First-principles data

Within r²SCAN on r²SCAN+rVV10 geometries, iron substituting for zinc at the 180-degree domain wall on (21-30) in wurtzite ZnO (IDB*-type boundary kinked every 2½ cells, advancing by displacement of its kinks, defect in the +1 charge state, 89 Å² of wall per defect) (remark: not checked against measurements; uncorrected for its images' field, which can attract the wall) is found to have an energy of attraction between the defect and the domain wall (negative if they repel) of 0.078 eV and an absolute domain-to-domain energy difference of the defect of 0.001 eV.
Pb_Ba at the 180° domain wall parallel to (100) in the tetragonal phase of BaTiO3 (strained to match SrTiO3 in a and b, defect carrying charge 0 at (0, 0, 0) in units of the non-polar parent's lattice vectors, sheet density of one defect per 65 Å² of wall) was studied in r²SCAN on r²SCAN+rVV10 geometries (remark: not checked against measurements; the defect partly reverses its neighbours), where its energy of attraction between the defect and the domain wall (negative if they repel) equals 0.000 eV and its absolute domain-to-domain energy difference of the defect equals 0.000 eV.
a vacancy of O at the 180° domain wall on (010) in polar orthorhombic (Pca21) HfO2 (with the tetragonal pattern kept and the polar layers in register, charge +1, defect at (0.25, 0.25, 0.25) of the non-polar parent's cell, 4-fold O site, one defect per 53 Å² of wall) was studied in LDA on r²SCAN+rVV10 geometries (remark: not checked against measurements; uncorrected for its images' field, which can attract the wall), where its energy of attraction between the defect and the domain wall (negative if they repel) equals 0.468 eV and its absolute domain-to-domain energy difference of the defect equals 0.000 eV.
Within r²SCAN on r²SCAN+rVV10 geometries, a proton bound to O at the head-to-tail 90° domain wall on (011) in polar orthorhombic (Pca21) Hf0.5Zr0.5O2 (a twin that exchanges b and c, by the operation (a,c,b), cations ordered in planes that alternate along a, charge +1, defect at (0.25, 0.75, 0.75) of the non-polar parent's cell, 3-fold O site, one defect per 75 Å² of wall) (remark: not checked against measurements; the periodic cell distorts the wall's potential step; the wall slides freely from some places; the wall is held partway through a step, so it depends on the defects' spacing; uncorrected for its images' field, which can attract the wall) is found to have an energy of attraction between the defect and the domain wall (negative if they repel) of 0.241 eV.